r2SCAN+rVV10 run on rhenium(0001) deposited on hafnium silicate (101) (zircon type) finished: interfacial separation = 2.35 Å
r2SCAN+rVV10 run on Fm-3m Pt(110) on I4/m Zr5Te4(100), fit 2 finished: ideal work of separation = 3.68 J/m², closest atomic contact across the interface = 2.62 Å, ΔΦ (Pt relative to Zr₅Te₄) = 2.01 eV
r2SCAN+rVV10 run on Fd-3m zinc ferrite (110)/P2₁/c SrBiO₃(010) stack finished: ideal work of separation = 2.01 J/m², closest atomic contact across the interface = 1.94 Å, interface dipole (ID) = 1.41 eV
r2SCAN+rVV10 run on zirconium(0001) contact to monolayer zirconium nitride chloride (remark: the sheet didn't stay whole) finished: unrelaxed work of separation W_sep = 1.30 J/m², interfacial spacing = 2.48 Å, work function Φ of the contact = 4.39 eV, vacuum level change (sheet-covered minus bare surface) = 0.00464 eV
HSE06 with spin–orbit coupling run on In₀.₁₈₇₅Al₀.₆₈₇₅Ga₀.₁₂₅N/gallium nitride interface, coherently strained to (0001)-oriented GaN (remark: this method failed a lab check: barrier for holes) finished: hole barrier from In₀.₁₈₇₅Al₀.₆₈₇₅Ga₀.₁₂₅N into GaN = -0.314 eV
r2SCAN+rVV10 run on stack of two Nb₂CuSe₄ monolayers (remark: this method failed a lab check: work of separation) finished: W_sep = 0.401 J/m²
r2SCAN+rVV10 with HSE06 band edges run on Pnma bismuth sulfide (100)/P4₂/mnm tin dioxide (100) stack finished: hole barrier from Bi₂S₃ into SnO₂ = 1.90 eV, electron barrier from SnO₂ into Bi₂S₃ = 0.670 eV
r2SCAN+rVV10 with HSE06 band edges run on R-3m Ca2Pt3O8(0001) on P-3m1 MgCl2(0001) finished: hole barrier from Ca₂Pt₃O₈ into MgCl₂ = 4.49 eV, electron barrier from MgCl₂ into Ca₂Pt₃O₈ = 0.453 eV
r2SCAN+rVV10 run on Pm-3m NdZn(111)/Fm-3m potassium oxide (111) stack (remark: this method failed a lab check: work of separation) finished: ideal work of separation = 1.03 J/m²
r2SCAN+rVV10 with HSE06 band edges run on I4/m barium calcium tungstate (110)/Fm-3m barium oxide (100) stack finished: hole barrier from Ba₂CaWO₆ into BaO = -0.279 eV, electron barrier from BaO into Ba₂CaWO₆ = 0.740 eV
r2SCAN+rVV10 run on P6₃mc zinc oxide (11-20)/Fd-3m silicon(100) stack finished: ideal work of separation = 1.87 J/m², closest atomic contact across the interface = 1.71 Å, interface dipole (ID) = -0.198 eV
r2SCAN+rVV10 run on titanium nitride (001) deposited on strontium oxide (110) (rock salt type) finished: interfacial separation = 2.10 Å
r2SCAN+rVV10 with HSE06 band edges run on P4₂/nmc mercuric iodide (001) contacted by P-3m1 tantalum hemicarbide (0001) (remark: this method failed a lab check: a barrier's change between two metals on one substrate) finished: n-SBH = 0.106 eV, p-SBH = 1.66 eV
r2SCAN+rVV10 with HSE06 band edges run on nickel(001) deposited on alumina(0001) (corundum structure) finished: n-SBH = 4.67 eV; vs observed: Ni on Al2O3 (amorphous): Schottky barrier for electrons = 2.9 eV (film, ALD oxide, Ni/Al2O3/Ni diodes, Fowler-Nordheim tunnelling)
r2SCAN+rVV10 run on I4/mmm CsAuCl3(001) on I4/mmm Ca4Sb2O(001) finished: ideal work of separation = 0.215 J/m², closest atomic contact across the interface = 2.82 Å, interface dipole (ID) = -0.0132 eV
r2SCAN+rVV10 with HSE06 band edges run on copper(001) deposited on aluminum fluoride (01−12) (rhombohedral trifluoride type) finished: n-SBH = 1.97 eV